## Cs<sub>4</sub>HoSe<sub>8</sub>Y<sub>3</sub> (R-3m, No. 166)
r2SCAN+rVV10 results
ΔH<sub>f</sub>: -2.04 eV/atom

## AsBaPRh<sub>2</sub> (Cmcm, No. 63)
DFT-r2SCAN results
ΔH<sub>f</sub>: -1.03 eV/atom

## CaFe<sub>3</sub>HO<sub>9</sub>Si<sub>2</sub> (P2<sub>1</sub>/c, No. 14)
r2SCAN+U results
ΔH<sub>f</sub>: -2.41 eV/atom

## AuCu<sub>3</sub>Ga<sub>4</sub>Sr<sub>2</sub> (P-4m2, No. 115)
DFT-r2SCAN results
ΔH<sub>f</sub>: -0.38 eV/atom

## AgBi2InSe5 (Cmc21)
r2SCAN+rVV10 results
ΔH<sub>f</sub>: -0.41 eV/atom

## RhSnTi (P-62m, No. 189)
DFT-r2SCAN results
ΔH<sub>f</sub>: -0.62 eV/atom

## Ag<sub>2</sub>AuGaZn (P2<sub>1</sub>/m, No. 11)
DFT-r2SCAN results
ΔH<sub>f</sub>: -0.06 eV/atom

## NiPd<sub>2</sub>Se<sub>6</sub> (C2/m, No. 12)
r2SCAN+rVV10 results
ΔH<sub>f</sub>: -0.29 eV/atom

## In<sub>5</sub>Mg<sub>6</sub>Pd (Cmmm, No. 65)
DFT-r2SCAN results
ΔH<sub>f</sub>: -0.22 eV/atom

## Au<sub>6</sub>LaY<sub>5</sub> (Cmmm, No. 65)
DFT-r2SCAN results
ΔH<sub>f</sub>: -0.89 eV/atom

## Sr2BiMgO6 (P21/c)
DFT-r2SCAN results
ΔH<sub>f</sub>: -2.17 eV/atom

## RbCuTe (C2/m)
r2SCAN+rVV10 results
ΔH<sub>f</sub>: -0.69 eV/atom

## NaS<sub>3</sub>TiV (Cmcm, No. 63)
DFT-r2SCAN results
ΔH<sub>f</sub>: -1.35 eV/atom

## Ca<sub>6</sub>IrSr<sub>2</sub> (Fm-3m, No. 225)
DFT-r2SCAN results
ΔH<sub>f</sub>: -0.14 eV/atom

## BrCl<sub>6</sub>Rb<sub>2</sub>Sb (P-1, No. 2)
r2SCAN+rVV10 results
ΔH<sub>f</sub>: -1.43 eV/atom

## As<sub>2</sub>CaCdCs<sub>2</sub> (P-4m2, No. 115)
r2SCAN+rVV10 results
ΔH<sub>f</sub>: -0.87 eV/atom